Simulation summary

Within r2SCAN+rVV10, Ag2SnSe2S (space group Cmc21) is found to have a crystallographic density D_x of 5.58 g/cc, an energy relative to the most stable decomposition products of 39 meV per atom and an E_coh per atom of 3.31 eV/atom.
Within DFT-r2SCAN, interstitial N in Gd3Y13O24 (space group P1) is found to have a ΔM_tot of the cell on adding one N atom of -1 μ_B.
Within DFT-r2SCAN, Ca3Ag2Ga9(031) surface (space group Pmmn, orthorhombic) is found to have a WF of 3.44 eV.
Within DFT-r2SCAN, the (101) surface of HgZn7Sn8As16 (space group I-4) (remark: may be polar) is found to have a surface energy σ of 0.74 J m-2.
TlBC4N4 (space group I4_1/a, tetragonal) was studied in r2SCAN+rVV10, where its total magnetic moment per atom equals 0.00 μB per atom.
V5Se4 (space group C2/m, monoclinic) was studied in DFT-r2SCAN, where its crystallographic density D_x equals 5.73 g/cc, its energy relative to the most stable decomposition products equals 63 meV per atom, its E_coh per atom equals 4.60 eV/atom and its electronic density of states at the Fermi level N(E_F) equals 0.02 per eV per atom.
Within DFT-r2SCAN, Zr5Ge4(10-10) surface (space group P6_3/mcm, hexagonal) is found to have a surface energy σ of 1.66 J m-2.
Within DFT-r2SCAN, KInO2 (space group R-3m, rhombohedral) is found to have a lowest E_f (antisite pair) of 3.64 eV.
Hf3HgC (space group Cmcm, orthorhombic) was studied in DFT-r2SCAN, where its calculated bandgap equals 0.00 eV.
LiPuBi (space group Pnma, orthorhombic) was studied in DFT-r2SCAN, where its crystallographic density D_x equals 10.07 g/cc, its energy relative to the most stable decomposition products equals -16 meV per atom and its E_coh per atom equals 3.08 eV/atom.
Sn2TaNb(PO4)6 (space group R3, rhombohedral) was studied in r2SCANh, where its total magnetic moment per atom equals 0.00 μB per atom.
Within DFT-r2SCAN, Ag3NSeO3(11-20) surface (space group R3c, rhombohedral) is found to have a semilocal EA of 4.34 eV and a semi-local DFT ionization potential (IP) of 5.44 eV.
Hf2Zr8NiSb5 (space group I422, tetragonal) was studied in DFT-r2SCAN, where its bulk elastic modulus equals 124 GPa.
Within DFT-r2SCAN, an interstitial Cl atom in NbV2C2 (space group R-3m, rhombohedral) (remark: with one C atom pushed out of its site) is found to have a relaxation volume of one Cl interstitial of 13.6 Å³.
wurtz-stannite Cu2CdSiSe4 was studied in r2SCAN+rVV10, where its interband spacing to the next-higher band at the electron band edge equals 0.80 eV, its minimum VB1–VB2 splitting over states near the VBM equals 0.05 eV, its m_h* along the lightest direction equals 0.38 m_0, its highest hole effective mass in any crystal direction equals 1.85 m_0, its energy separation between the VBM and the opposite-spin valence band edge equals 0.00 eV and its VB1–VB2 splitting at the VBM equals 0.13 eV.
Within r2SCAN+rVV10, AuSbS (space group Pnma, orthorhombic) is found to have a crystallographic density D_x of 7.52 g/cc, an energy relative to the most stable decomposition products of 233 meV per atom, an E_coh per atom of 3.18 eV/atom and an electronic density of states at the Fermi level N(E_F) of 0.08 per eV per atom.
PrPd3S4(221) surface (space group Pm-3n, cubic) was studied in RPBE, where its surface energy σ equals 0.57 J m-2.
Within DFT-r2SCAN, TbPt2In (space group P6_3/mmc, hexagonal) is found to have a crystallographic density D_x of 13.63 g/cc, an energy relative to the most stable decomposition products of -27 meV per atom and an electronic density of states at the Fermi level N(E_F) of 0.50 per eV per atom.
An interstitial Co atom in AgCuCdGeSe4 (space group I-4, tetragonal) was studied in the study of a defect (r2SCAN, against HSE06's band edges), where its defect formation energy E_f (E_F at midgap, most favorable chemical potentials) equals 1.74 eV and its ΔE_f of the interstitial (E_F at mid-gap, μ of the pure element) equals 1.18 eV.
Within DFT-r2SCAN, the (02-21) surface of RhAuSn2 (space group P-3m1) is found to have a surface energy σ of 1.02 J m-2.
Within DFT-r2SCAN, TaNbO4(001) surface (space group C2/m, monoclinic) is found to have a H adsorption energy at an anion site of 0.89 eV.
The (20-21) surface of PdTl (space group P63/mmc) was studied in DFT-r2SCAN, where its surface energy σ equals 0.80 J m-2.
Within DFT-r2SCAN, YFeSi2(150) surface (space group Cmcm, orthorhombic) is found to have a WF of 4.02 eV.
Within r2SCAN+U, Fe6Ti4O15 (space group P-1, triclinic) is found to have a ΔH_f of -2.40 eV/atom.